DFT results

HSE06 gives interstitial H near the interface of amorphous HfO2 on amorphous InGaZn4O7 (3.4 Å into the amorphous InGaZn4O7 from interface 1, bonded to 1 O at charge +1, bonded to 2 Zn at charge -1) (remark: one site in one model) a total spin magnetization in charge state -1 of 0.00 μB, a closest-neighbor bond length of the H atom, to Zn, charge state -1 of 1.68 Å and an IAO charge on the hydrogen atom (q = -1) of -0.54 e.

HSE06 predicts that an O vacancy near the interface of HfO2/SiO2 on Si(001) (0.5 Å into the amorphous SiO2 from interface 2, the first interface of SiO2 with HfO2, at a site bonded to 2 Hf + 1 Si) (remark: one site in one model) has a total spin magnetization in charge state 0 of 0.00 μB and a smallest Si-Hf spacing across the vacancy for defect charge 0 of 2.75 Å.

HSE06 predicts that substitutional C on the Si site near the SiO2/4H-SiC(1-100) interface (1.1 Å into the 4H-SiC from interface 1, at a site bonded to 3 C + 1 O) (remark: one site in one model) has a total spin magnetization in charge state -2 of 0.00 μB, a nearest-neighbour distance of the C atom (C–C), q = -2 of 1.605 Å and an IAO charge on the carbon atom (q = -2) of -0.25 e.

HSE06 gives V_O near the a-Al2O3/a-InGaZn4O7 interface (3-coordinated site (all Al) in amorphous Al2O3, 3.0 Å away from interface 1) (remark: one site in one model) a total spin magnetization in charge state 0 of 0.00 μB and a shortest distance between Al atoms on opposite sides of the vacancy, charge state 0 of 2.67 Å.

HSE06 predicts that free-standing 1T-PtSe2 monolayer with Au at the Pt site (remark: such sites, shapes and spins missed their lab check) has a net spin polarization N_↑ − N_↓ in the +1 charge state of 0.0 μB, a d_min(Au–Se) in charge state +1 of 2.54 Å, an atomic charge of Au by Bader partitioning, total charge +1 of 0.15 e, a net spin polarization N_↑ − N_↓ in the 0 charge state of 1 μB, a d_min(Au–Se) in charge state 0 of 2.52 Å and an atomic charge of Au by Bader partitioning, total charge 0 of 0.18 e.

HSE06 gives Ge adatom on a freestanding 2H-MoS2 monolayer (remark: such sites, shapes and spins missed their lab check) a net spin polarization N_↑ − N_↓ in the +2 charge state of 0.0 μB, a d_min(Ge–S) in charge state +2 of 2.43 Å, a height of germanium above the surface atomic plane of the 2D layer (charge state +2) of 1.53 Å, an atomic charge of Ge by Bader partitioning, total charge +2 of 1.07 e, a net spin polarization N_↑ − N_↓ in the +1 charge state of 1 μB and a d_min(Ge–S) in charge state +1 of 2.45 Å.

HSE06 predicts that an O vacancy with 2 N in place of 2 O beside it near the interface of amorphous Al2O3 on amorphous InGaZnO4 (1.2 Å from interface 1 on the amorphous Al2O3 side) (remark: one site in one model; the defect moves or rebonds away from this site) has a total spin magnetization in charge state +3 of 1 μB and a maximum on-site spin moment from Hirshfeld partitioning, on N, charge state +3 of 0.68 μB.

HSE06 predicts that an O vacancy in the interfacial region of orthorhombic Hf0.5Zr0.5O2(100) on amorphous SiO2 (1.8 Å into the orthorhombic Hf0.5Zr0.5O2 layer from interface 1, coordinated by 2 Hf plus 1 Zr) (remark: one site in one model; the defect moves or rebonds away from this site) has a total spin magnetization in charge state +2 of 0.00 μB and a smallest Zr-Hf spacing across the vacancy for defect charge +2 of 3.39 Å.

HSE06 gives Al on Ga's site with added H near the interface of amorphous HfO2 on amorphous InGa3Zn2O8 (1.1 Å into the amorphous InGa3Zn2O8 from interface 1) (remark: one site in one model) a total spin magnetization in charge state -1 of 0.00 μB.

HSE06 predicts that a vacant O site with nitrogen introduced, located close to where amorphous Al2O3 meets the (001) face of bixbyite In2O3 (1.2 Å from interface 1 on the amorphous Al2O3 side) (remark: one site in one model) has a total spin magnetization in charge state 0 of 1 μB, a closest-neighbor bond length of the N atom, to Al, charge state 0 of 1.88 Å, an IAO charge on the nitrogen atom (q = 0) of -0.74 e and a maximum on-site spin moment from Hirshfeld partitioning, on N, charge state 0 of 0.79 μB.

HSE06 gives a Si dangling bond (backed by three Si, a model of the Pb1 centre) with added Br near the interface of Si(001)/SiO2 system (located in Si, interface 2 at a distance of 0.7 Å) (remark: one site in one model) a total spin magnetization in charge state 0 of 0.00 μB, a closest-neighbor bond length of the Br atom, to Si, charge state 0 of 2.224 Å and an IAO charge on the bromine atom (q = 0) of -0.18 e.

HSE06+D3(BJ) predicts that an O dangling bond (backed by one Hf) with F in place of the O near the interface of amorphous HfO2 on monolayer WS2 (2.0 Å into the amorphous HfO2 from interface 1) (remark: one site in one model) has a total spin magnetization in charge state 0 of 0.00 μB, a closest-neighbor bond length of the F atom, to Hf, charge state 0 of 1.912 Å and an IAO charge on the fluorine atom (q = 0) of -0.50 e.